1. Ag substituting for Al at the Σ5 (310)[001] symmetric tilt grain boundary in θ-CuAl2, 1.1 solute atoms per nm²: DFT-r2SCAN (remark: may include another fault beside the boundary) minimum Ag-Al internuclear distance 2.65 angstrom, minimum Ag-Cu internuclear distance 2.95 angstrom, Bader partial charge on the Ag solute -0.71 e, increase in normal expansion over the pure, solute-free grain boundary 0.01 angstrom